Simulation summary

DFT (r2SCAN) gives Li<sub>7</sub>TaO<sub>6</sub> (R3) (-2.4% uniaxial strain along [0001]) (remark: without LO-TO splitting) a highest Γ-point phonon frequency of 764 cm^-1.

PET-OMAD-S+D3(BJ) (machine-learned potential) gives Ga<sub>6</sub>P<sub>2</sub>As<sub>3</sub>Sb (P-4m2) (remark: without LO-TO splitting) a highest Γ-point phonon frequency of 359 cm^-1.

DFT (r2SCAN) gives ZnY<sub>4</sub>Se<sub>7</sub> (Cm) (remark: without LO-TO splitting) a highest Γ-point phonon frequency of 222 cm^-1.

rVV10 predicts that Hf<sub>2</sub>ZrS<sub>4</sub>Te<sub>2</sub> (P3m1) (at 1 GPa) (remark: without LO-TO splitting) has a highest Γ-point phonon frequency of 307 cm^-1.

DFT (r2SCAN) predicts that wurtzite CdSe (P6<sub>3</sub>mc) (remark: without LO-TO splitting) has a highest Γ-point phonon frequency of 184 cm^-1.

DFT (PBEsol) predicts that CaBeSe<sub>2</sub> (I-42d) (remark: without LO-TO splitting) has a highest Γ-point phonon frequency of 504 cm^-1.

hybrid DFT (HSE06) gives MnSn4 (Im-3m) (remark: without LO-TO splitting) a highest Γ-point phonon frequency of 229 cm^-1.

DFT (PBEsol) predicts that HfNb<sub>3</sub>AuIn (P1) (remark: without LO-TO splitting) has a highest Γ-point phonon frequency of 220 cm^-1.

hybrid DFT (HSE06) gives Li<sub>2</sub>Hg<sub>2</sub>TeSe (C2/m) (remark: without LO-TO splitting) a highest Γ-point phonon frequency of 387 cm^-1.

AM05 gives LaAuZnGa<sub>2</sub> (I-4m2) (remark: without LO-TO splitting) a highest Γ-point phonon frequency of 240 cm^-1.

DFT (r2SCAN) predicts that AgBC<sub>4</sub>N<sub>4</sub> (P-43m) (remark: without LO-TO splitting) has a highest Γ-point phonon frequency of 2321 cm^-1.

rVV10 predicts that Sn<sub>2</sub>PbGeSe<sub>8</sub> (P2/m) (+3% shear strain between [100] and [010]) (remark: without LO-TO splitting) has a highest Γ-point phonon frequency of 182 cm^-1.

DFT (r2SCAN) gives Mg<sub>3</sub>V<sub>2</sub>O<sub>8</sub> (Cmce) (+1% biaxial strain in the (001) plane) (remark: without LO-TO splitting) a highest Γ-point phonon frequency of 918 cm^-1.

DFT (r2SCAN) predicts that Mg<sub>3</sub>ZnSe<sub>4</sub> (I-42m) (remark: without LO-TO splitting) has a highest Γ-point phonon frequency of 309 cm^-1.

DFT (PBEsol) predicts that MgMn<sub>2</sub>NAs (Cmcm) (remark: without LO-TO splitting) has a highest Γ-point phonon frequency of 881 cm^-1.

DFT (r2SCAN) predicts that Sr<sub>4</sub>ZnIn (P4/mmm) (remark: without LO-TO splitting) has a highest Γ-point phonon frequency of 110 cm^-1.

PET-MAD-S 1.6+D3(BJ) (machine-learned potential) predicts that ZnBiInS<sub>4</sub> (Imma) (remark: without LO-TO splitting) has a highest Γ-point phonon frequency of 346 cm^-1.

PET-OMat-S (machine-learned potential) predicts that AuCu4Ag (F-43m) (on the lattice of AuCu4In) (remark: without LO-TO splitting) has a highest Γ-point phonon frequency of 294 cm^-1.

rigid-ion Morse (force field) gives BaSrGe2O6 (Fm-3m) (remark: without LO-TO splitting) a highest Γ-point phonon frequency of 842 cm^-1.

SevenNet-0+D3(BJ) (machine-learned potential) gives H3OI (R3m) (on the lattice of H3OBr) (remark: without LO-TO splitting) a highest Γ-point phonon frequency of 2850 cm^-1.

DFT (r2SCAN) gives CuCdInS3 (Cm) (remark: without LO-TO splitting) a highest Γ-point phonon frequency of 331 cm^-1.

hybrid DFT (HSE06) predicts that Cd<sub>2</sub>HgS<sub>2</sub>Te (P3m1) (remark: without LO-TO splitting) has a highest Γ-point phonon frequency of 288 cm^-1.

DFT (PBEsol) gives Y3GaO (Pm-3m) (remark: without LO-TO splitting) a highest Γ-point phonon frequency of 448 cm^-1.

r²SCAN+D3(BJ) predicts that Mg2Al2S3Te2 (P-3m1) (remark: without LO-TO splitting) has a highest Γ-point phonon frequency of 574 cm^-1.

DFT (PBEsol) predicts that La<sub>4</sub>PAsSb<sub>2</sub> (P2/m) (+0.5% uniaxial strain along [001]) (remark: without LO-TO splitting) has a highest Γ-point phonon frequency of 207 cm^-1.

WC predicts that Cs2SCl6 (Fm-3m) (remark: without LO-TO splitting) has a highest Γ-point phonon frequency of 348 cm^-1.

HSE06+D3(BJ) predicts that N<sub>2</sub>SeS<sub>2</sub>O<sub>2</sub> (C2/c) (at 0.5 GPa) (remark: without LO-TO splitting) has a highest Γ-point phonon frequency of 1273 cm^-1.

DFT (PBEsol) gives NaLi<sub>2</sub>AcP<sub>2</sub> (P-3m1) (-4.5% biaxial strain in the (0001) plane) (remark: without LO-TO splitting) a highest Γ-point phonon frequency of 439 cm^-1.

MACE-MPA-0 (machine-learned potential) predicts that CrS<sub>2</sub> (Pa-3) (remark: without LO-TO splitting) has a highest Γ-point phonon frequency of 283 cm^-1.

PET-OMat-S+D3(BJ) (machine-learned potential) predicts that CsKLa<sub>2</sub>O<sub>4</sub> (P-6m2) (remark: without LO-TO splitting) has a highest Γ-point phonon frequency of 430 cm^-1.

vdW-DF-cx gives Cs<sub>2</sub>NaAlF<sub>6</sub> (Fm-3m) (remark: without LO-TO splitting) a highest Γ-point phonon frequency of 532 cm^-1.

hybrid DFT (HSE06) predicts that RhPdZnAl (P4mm) (+3% uniaxial strain along [110], other dimensions held) (remark: without LO-TO splitting) has a highest Γ-point phonon frequency of 321 cm^-1.